Computed values

1. Ni<sub>2</sub>CuSi<sub>4</sub> (space group R-3m, #166): r²SCAN unscreened plasma energy of free electrons 6.22 eV, least unscreened plasma energy over polarisations 3.66 eV, lowest plasmon 19.55 eV, sunlight absorbed by an opaque piece 42 %, daylight through a 10 nm film 24 %, width of hyperbolic range 0.00 eV
2. ZrCrAl<sub>6</sub> (space group P4/mmm, #123): r²SCAN unscreened plasma energy of free electrons 4.19 eV, least unscreened plasma energy over polarisations 3.50 eV, lowest plasmon 16.64 eV, sunlight absorbed by an opaque piece 45 %, daylight through a 10 nm film 18 %, width of hyperbolic range 0.00 eV
3. ReIr (space group P-6m2, #187): r²SCAN unscreened plasma energy of free electrons 7.67 eV, least unscreened plasma energy over polarisations 7.42 eV, lowest plasmon 14.31 eV, sunlight absorbed by an opaque piece 37 %, daylight through a 10 nm film 11 %, width of hyperbolic range 0.00 eV
4. CaScPd<sub>2</sub>Al<sub>4</sub> (space group Amm2, #38): r²SCAN unscreened plasma energy of free electrons 4.25 eV, least unscreened plasma energy over polarisations 3.88 eV, lowest plasmon 14.62 eV, plasmonic quality −ε1/ε2 at 633 nm 0.15, sunlight absorbed by an opaque piece 40 %, daylight through a 10 nm film 26 %
5. TaRu<sub>2</sub>Au (space group P4/mmm, #123): r²SCAN unscreened plasma energy of free electrons 5.25 eV, least unscreened plasma energy over polarisations 4.51 eV, lowest plasmon 13.87 eV, sunlight absorbed by an opaque piece 39 %, daylight through a 10 nm film 9 %, width of hyperbolic range 0.00 eV
6. ZrTi4Ru (space group C2/m): r²SCAN unscreened plasma energy of free electrons 2.90 eV, least unscreened plasma energy over polarisations 2.51 eV, lowest plasmon 9.50 eV, sunlight absorbed by an opaque piece 41 %, daylight through a 10 nm film 16 %, width of hyperbolic range 0.00 eV
7. Y<sub>2</sub>NbRu<sub>2</sub> (space group Immm, #71): r²SCAN unscreened plasma energy of free electrons 4.47 eV, least unscreened plasma energy over polarisations 2.95 eV, lowest plasmon 13.97 eV, plasmonic quality −ε1/ε2 at 633 nm 0.09, sunlight absorbed by an opaque piece 39 %, daylight through a 10 nm film 21 %
8. Ba<sub>3</sub>Ag<sub>2</sub>Ga<sub>4</sub> (space group C2/m, #12): r²SCAN unscreened plasma energy of free electrons 3.01 eV, least unscreened plasma energy over polarisations 1.39 eV, lowest plasmon 9.51 eV, plasmonic quality −ε1/ε2 at 633 nm 0.56, sunlight absorbed by an opaque piece 44 %, daylight through a 10 nm film 49 %
9. TiFeRhGe (space group F-43m): r²SCAN unscreened plasma energy of free electrons 2.77 eV, lowest plasmon 18.87 eV, sunlight absorbed by an opaque piece 49 %, daylight through a 10 nm film 23 %, mean interband ε2 from 800 to 2500 nm 27
10. Y<sub>2</sub>RuGa<sub>6</sub> (space group P-3m1, #164): r²SCAN unscreened plasma energy of free electrons 3.55 eV, least unscreened plasma energy over polarisations 3.30 eV, lowest plasmon 14.59 eV, sunlight absorbed by an opaque piece 40 %, daylight through a 10 nm film 20 %, width of hyperbolic range 0.00 eV
11. Rh2SbAs (space group Pmn21): r²SCAN unscreened plasma energy of free electrons 3.26 eV, least unscreened plasma energy over polarisations 2.47 eV, lowest plasmon 20.07 eV, sunlight absorbed by an opaque piece 49 %, daylight through a 10 nm film 22 %, width of hyperbolic range 0.00 eV
12. YNiRuSi<sub>2</sub> (space group I-4m2, #119): r²SCAN unscreened plasma energy of free electrons 4.17 eV, least unscreened plasma energy over polarisations 3.68 eV, lowest plasmon 17.06 eV, plasmonic quality −ε1/ε2 at 633 nm 0.33, sunlight absorbed by an opaque piece 43 %, daylight through a 10 nm film 34 %